Calculated properties

Ba2CdF6 in #164 | r²SCAN | static dielectric constant ε_0 28.3
Ag2Au3 in #12, at 2 GPa | r²SCAN (remark: without LO-TO splitting) | ω_max(Γ) 155 cm⁻¹
AgCd2AlTe4 in I-42m | r²SCAN | lowest zone-centre optic mode frequency (negative when imaginary) 33.10 cm⁻¹
MoSi in P213, on the lattice of VSi | r²SCAN | average nearest-neighbor distance 2.372 Å | mean Mo-site bond distance (CN = 13) 2.696 Å
InGa2AlP4 in Cm | PET-OMAD-S (machine-learned potential) | ΔE_f -0.38 eV per atom
CdP2Si in #122, +1.5% uniaxial strain along [100], other dimensions held | N12 (remark: without LO-TO splitting) | ω_max(Γ) 479 cm⁻¹
HgInPTe in #160, +3% biaxial strain in the (10-10) plane, other dimensions held | r²SCAN | average nearest-neighbor distance 2.645 Å | min. P–1NN distance 2.529 Å | maximum first-shell P–neighbour separation r_max 2.672 Å
B2CaS4 in #66 | HISS+SOC | m_e* 0.58 mₑ
Nb2Si2W in #127 | r²SCAN | ΔE_f -0.53 eV per atom
AuMg4 in #139 | GGA-PBEsol | lowest zone-centre optic mode frequency (negative when imaginary) 80.61 cm⁻¹
H4TeY2 in #166 | MACE-MPA-0 (machine-learned potential) | G_VRH 52.44 GPa | modulus of elasticity (Hill average) 127.7 GPa | c11 161.1 GPa | c12 40.63 GPa | c13 27.33 GPa | c33 166.6 GPa
CdIn4P4Se in R3m, +1.2% shear strain between [1-100] and [11-20] | HSE | computed electronic band gap 1.18 eV
CdHg2Se4Te2Zn3 in #8 | r²SCAN | atomic volume 27.8 Å^3/atom
half-Heusler CoMnTe, +3% uniaxial strain along [111], other dimensions held | r²SCAN | average nearest-neighbor distance 2.545 Å | min. Mn–1NN distance 2.544 Å | maximum first-shell Mn–neighbour separation r_max 2.593 Å
GaRe5 in #65 | rev-vdW-DF2 | atomic volume 14.8 Å^3/atom
CaInNi2Zn2 in #164 | HSE | c33 67.06 GPa | c44 31.93 GPa | Poisson's ratio ν_H in the Hill approximation 0.301 | v_L (polycrystal) 4.085 km s⁻¹ | transverse sound velocity v_t of the polycrystalline aggregate 2.179 km s⁻¹ | elastic-constant Debye temperature T_D 277.5 K
HgSeTe2Zn2 in #44 | DD-RSH-CAM | computed electronic band gap 1.49 eV
AuCa2NZn in #123 | GGA-PBEsol (remark: without LO-TO splitting) | ω_max(Γ) 611 cm⁻¹
OPSc2 in #166 | GGA-PBEsol | intrinsic resistivity at 300 K 30.7 micro-ohm cm
rhombohedral perovskite AlLaO3, -1.2% uniaxial strain along [1-100] | HSE | computed electronic band gap 5.16 eV; vs expt.: unstrained AlLaO3 (perovskite, R-3c): band gap 5.6 eV
Rb2SnSrTe4 in #121 | rev-vdW-DF2 | atomic volume 38.7 Å^3/atom
Cu2Pd3W in #123 | HSE | ΔE_f -0.12 eV per atom
O3SrZn2 in #71 | HSE | computed electronic band gap 2.84 eV
Cd4ZnS3Se2 in Imm2 | r²SCAN (remark: without LO-TO splitting) | ω_max(Γ) 308 cm⁻¹